Calculated properties

PBEsol predicts that Co5Pd4 (space group I4/mmm) has a reflectance at 589 nm of 72.53 %, a refractive index at 589 nm of 2.171, a refractive index at 193 nm of 1.038 and an extinction coefficient at 193 nm of 1.864. PBEsol predicts that tetragonal Cu$_{3}$AsS$_{4}$ (at 3 gigapascals) has a reflectance at 589 nm of 32.14 %, a refractive index at 589 nm of 3.348, an extinction coefficient at 589 nm of 0.911, a refractive index at 193 nm of 2.465 and an extinction coefficient at 193 nm of 1.546. Measurements on Cu3AsS4 (enargite, Pmn21) at ambient pressure find a refractive index of 3.089 (middle principal value). HSE06+BSE gives monoclinic Li$_{2}$YAsO$_{4}$ (space group P2/m) a reflectance at 589 nm of 18.13 % and a refractive index at 589 nm of 2.483. PBEsol predicts that Fe4AlSi3 (space group P4/mmm) has a reflectance at 589 nm of 52.72 %, a refractive index at 589 nm of 3.088, an extinction coefficient at 589 nm of 3.068, a refractive index at 193 nm of 3.167 and an extinction coefficient at 193 nm of 1.933. r2SCAN predicts that tetragonal CaFeO$_{2}$ (space group P4/mmm) (remark: doubtful: two programs disagree under PBEsol) has a reflectance at 589 nm of 17.55 %, an extinction coefficient at 589 nm of 0.859 and an extinction coefficient at 193 nm of 0.767. MN12-SX gives monoclinic As$_{2}$SSe$_{2}$ (space group C2/m) (at 0.5 gigapascals) a reflectance at 589 nm of 44.28 %, a refractive index at 589 nm of 4.737, an extinction coefficient at 589 nm of 1.043, a refractive index at 193 nm of 1.254 and an extinction coefficient at 193 nm of 2.224. Experiment gives As2SSe2 (amorphous) at ambient pressure a refractive index of 2.7 (at 1550 nm). HSE06+BSE gives cubic SrTiO$_{3}$ (strained +4.5% in shear between [001] and [110]) a reflectance at 589 nm of 19.09 % and a refractive index at 589 nm of 2.551. Experiment gives unstrained SrTiO3 (cubic perovskite, Pm-3m) a refractive index of 2.38 (at 633 nm, 298 K). PBEsol predicts that orthorhombic SnGe$_{3}$Se$_{3}$Te (space group Amm2) (ε$_{biax}$ = -1% in the (100) plane) has a reflectance at 589 nm of 71.53 %, a refractive index at 589 nm of 4.137, an extinction coefficient at 589 nm of 5.633, a refractive index at 193 nm of 1.361 and an extinction coefficient at 193 nm of 1.982. PBEsol predicts that cubic Ti$_{2}$Pt$_{6}$B (space group Fm$\bar{3}$m) (with the lattice vectors of Ti$_{2}$Co$_{6}$B) has a reflectance at 589 nm of 47.25 %, a refractive index at 589 nm of 3.772, an extinction coefficient at 589 nm of 2.415, a refractive index at 193 nm of 1.516 and an extinction coefficient at 193 nm of 2.470. r2SCAN gives orthorhombic LaY$_{2}$RhPd$_{2}$Sn$_{3}$ (space group Amm2) a reflectance at 589 nm of 46.26 %, a refractive index at 589 nm of 3.410, an extinction coefficient at 589 nm of 2.436, a refractive index at 193 nm of 1.290 and an extinction coefficient at 193 nm of 2.083. PBEsol gives tetragonal TaV$_{2}$Ge$_{2}$ (space group P4/mbm) (under uniaxial strain of +1% in the [100] direction) a reflectance at 589 nm of 53.54 %, a refractive index at 589 nm of 3.247, an extinction coefficient at 589 nm of 3.150, a refractive index at 193 nm of 2.149 and an extinction coefficient at 193 nm of 2.757. HSE06 gives tetragonal CdZn$_{3}$O$_{4}$ (space group P$\bar{4}$m2) a reflectance at 589 nm of 13.71 %, a refractive index at 589 nm of 2.106, an extinction coefficient at 589 nm of 0.339, a refractive index at 193 nm of 1.867 and an extinction coefficient at 193 nm of 0.354. PBEsol predicts that tetragonal Hf$_{4}$ZrRh (space group P4/mmm) (under uniaxial strain of +0.5% in the [001] direction) has a reflectance at 589 nm of 54.49 %, a refractive index at 589 nm of 3.235, an extinction coefficient at 589 nm of 3.240, a refractive index at 193 nm of 1.313 and an extinction coefficient at 193 nm of 2.334. r2SCAN gives tetragonal WMn$_{2}$Ge (space group P4/mmm) (ε$_{biax}$ = +1.5% in the (001) plane) a reflectance at 589 nm of 63.61 %, a refractive index at 589 nm of 4.525, an extinction coefficient at 589 nm of 4.384, a refractive index at 193 nm of 1.583 and an extinction coefficient at 193 nm of 2.949. r2SCAN predicts that cubic Sr$_{2}$RuAlSe$_{6}$ (space group Fm$\bar{3}$m) has a reflectance at 589 nm of 40.92 %, a refractive index at 589 nm of 1.936, an extinction coefficient at 589 nm of 2.118, a refractive index at 193 nm of 1.670 and an extinction coefficient at 193 nm of 1.554. revTPSS gives tetragonal GeSnTe$_{2}$ (space group P4/mmm) a reflectance at 589 nm of 73.08 %, a refractive index at 589 nm of 3.520, an extinction coefficient at 589 nm of 5.646, a refractive index at 193 nm of 1.397 and an extinction coefficient at 193 nm of 2.253. PBEsol gives orthorhombic V$_{5}$Ir (space group Cmmm) (at 6 gigapascals) a reflectance at 589 nm of 62.40 %, a refractive index at 589 nm of 3.488, an extinction coefficient at 589 nm of 4.119, a refractive index at 193 nm of 1.056 and an extinction coefficient at 193 nm of 2.591. r2SCAN gives tetragonal Pd$_{5}$Ag$_{4}$ (space group I4/mmm) a reflectance at 589 nm of 60.79 %, a refractive index at 589 nm of 2.183, an extinction coefficient at 589 nm of 3.484 and an extinction coefficient at 193 nm of 1.386. PBEsol predicts that orthorhombic MnPt$_{2}$Ni$_{3}$ (space group Pmmm) (at 4 gigapascals) has a reflectance at 589 nm of 70.63 %, a refractive index at 589 nm of 2.698, an extinction coefficient at 589 nm of 4.803, a refractive index at 193 nm of 1.323 and an extinction coefficient at 193 nm of 1.743. r2SCAN-L predicts that orthorhombic TiMoNiRu$_{5}$ (space group Pmm2) has a reflectance at 589 nm of 70.38 %, a refractive index at 589 nm of 3.751, an extinction coefficient at 589 nm of 5.299, a refractive index at 193 nm of 0.741 and an extinction coefficient at 193 nm of 2.551. OFR2 gives tetragonal CePtSi (space group I4$_{1}$md) (at 1.5 gigapascals) a reflectance at 589 nm of 56.01 %, a refractive index at 589 nm of 2.406, an extinction coefficient at 589 nm of 3.206, a refractive index at 193 nm of 1.519 and an extinction coefficient at 193 nm of 1.901. r2SCAN+rVV10 gives hexagonal Ta$_{2}$MoS$_{4}$Se$_{2}$ (space group P$\bar{6}$m2) a reflectance at 589 nm of 30.46 %, a refractive index at 589 nm of 3.391, an extinction coefficient at 589 nm of 0.475, a refractive index at 193 nm of 1.969 and an extinction coefficient at 193 nm of 1.994. PBEsol predicts that orthorhombic VNi$_{3}$AlGa (space group Pmm2) (with the lattice vectors of TaNi$_{3}$AlGa) has a reflectance at 589 nm of 50.84 %, a refractive index at 589 nm of 3.228, an extinction coefficient at 589 nm of 2.896, a refractive index at 193 nm of 1.374 and an extinction coefficient at 193 nm of 2.538. r2SCAN gives trigonal YMn2O6 (space group #162) (remark: doubtful: two programs disagree under PBEsol) a reflectance at 589 nm of 18.01 %, a refractive index at 589 nm of 2.465, an extinction coefficient at 589 nm of 0.139 and an extinction coefficient at 193 nm of 1.262.